Simulation summary

When tetragonal Co₄Ni₂Al₃In₃ [#139] is calculated with PET-OMat-S (machine-learned potential), the vt (polycrystal) is 2.103 km/s and the elastic Debye temperature θD is 296.1 K.
We ran PET-OMat-S (machine-learned potential) on Pd5PtCu2 [I4/mmm] and found that its vt (polycrystal) is 2.086 km/s and its elastic Debye temperature θD is 286.9 K.
When triclinic AlGa₃Te₆ [#1] is calculated with PBEsol, the vt (polycrystal) is 1.806 km/s and the elastic Debye temperature θD is 190.0 K.
We ran r²SCAN on monoclinic Sc₂YN₃ [#11] and found that its vt (polycrystal) is 5.474 km/s and its elastic Debye temperature θD is 774.0 K.
We ran PBEsol on tetragonal Cs₃RbN₆I₂ [#75] and found that its vt (polycrystal) is 1.452 km/s and its elastic Debye temperature θD is 157.7 K.
When monoclinic BaCd₂Pb₃S₆ [#12] is calculated with PBEsol, the vt (polycrystal) is 1.816 km/s and the elastic Debye temperature θD is 208.6 K.
We ran PBEsol on orthorhombic Cs₂ZnCl₂F₃ [#65] and found that its vt (polycrystal) is 1.848 km/s and its elastic Debye temperature θD is 218.7 K.
We ran vdW-DF3-opt2 on monoclinic BaSrC₂O₆ [#6] and found that its vt (polycrystal) is 2.372 km/s and its elastic Debye temperature θD is 325.1 K.
We ran PET-OMat-S (machine-learned potential) on orthorhombic Sc₃Co₂PdAg₃Zn₃ [#44] and found that its vt (polycrystal) is 1.565 km/s and its elastic Debye temperature θD is 208.4 K.
We ran SevenNet-l3i5 (machine-learned potential) on orthorhombic Mg₃Mo₂WRh₆ [#65] and found that its vt (polycrystal) is 2.296 km/s and its elastic Debye temperature θD is 308.8 K.
When orthorhombic CsAuHgTe₂ [#67] is calculated with PBEsol, the vt (polycrystal) is 0.768 km/s and the elastic Debye temperature θD is 78.20 K.
When Li2MgBrCl3 [Amm2] is calculated with PBEsol, the vt (polycrystal) is 2.408 km/s and the elastic Debye temperature θD is 293.3 K.
When monoclinic Zn₂SnSe₂S₂ [#5] is calculated with LDA, the vt (polycrystal) is 2.273 km/s and the elastic Debye temperature θD is 266.2 K.
We ran PBEsol on monoclinic NaAuGeSe₂ [#13] and found that its vt (polycrystal) is 1.399 km/s and its elastic Debye temperature θD is 160.3 K.
We ran PET-OMAD-S (machine-learned potential) on ScTi [Pmma] and found that its vt (polycrystal) is 2.581 km/s and its elastic Debye temperature θD is 318.4 K.
We ran SevenNet-l3i5 (machine-learned potential) on RbSrCaO6I [R3] and found that its vt (polycrystal) is 2.626 km/s and its elastic Debye temperature θD is 340.1 K.
We ran SevenNet-0 (machine-learned potential) on tetragonal Cu₂TlBSe₄ [#82] and found that its vt (polycrystal) is 1.422 km/s and its elastic Debye temperature θD is 171.8 K.
When HfTiIr2 [Imma] is calculated with PET-OMat-S (machine-learned potential), the vt (polycrystal) is 1.853 km/s and the elastic Debye temperature θD is 245.1 K.
We ran PET-OMat-S (machine-learned potential) on orthorhombic CsLiCdTeSe [#20] and found that its vt (polycrystal) is 1.315 km/s and its elastic Debye temperature θD is 136.8 K.
We ran PBEsol on monoclinic Cd₄SSe₂Te [#8] and found that its vt (polycrystal) is 1.666 km/s and its elastic Debye temperature θD is 182.7 K.
We ran PET-OMAD-S (machine-learned potential) on triclinic AuInTeSe [#1] and found that its vt (polycrystal) is 1.204 km/s and its elastic Debye temperature θD is 132.6 K.
When monoclinic InAl₇N₅As₃ [#6] is calculated with PBEsol, the vt (polycrystal) is 3.377 km/s and the elastic Debye temperature θD is 457.3 K.
When rhombohedral MnAlH₆ [#148] is calculated with r²SCAN (remark: doubtful: it relaxed to a cell whose proportions differ from the given one's by over 8%), the vt (polycrystal) is 3.819 km/s and the elastic Debye temperature θD is 584.9 K.
When rhombohedral SrAlInSnO₆ [#146] is calculated with MACE-MPA-0+D3(BJ) (machine-learned potential), the vt (polycrystal) is 3.204 km/s and the elastic Debye temperature θD is 434.5 K.